{"compound": "amorphous InGaZnO4 of low density (5.24 g/cm³)", "system": "13 O atoms (those within 4 Å of the defect) at an O vacancy holding one H (charge +1; as H on metal; the missing O was bonded to 2 Ga and 1 Zn; nearest metals Ga at 1.8 Å, Ga at 2.1 Å, Zn at 2.7 Å, In at 3.6 Å and In at 3.9 Å)", "method": "DFT-r2SCAN", "remark": "not checked against measurements; a learned potential made the glass; without the cell's charged background, about 0.2 eV higher per unit of positive charge", "mean initial-state ΔE_B(O 1s) relative to the same atoms with no defect [eV]": 0.12}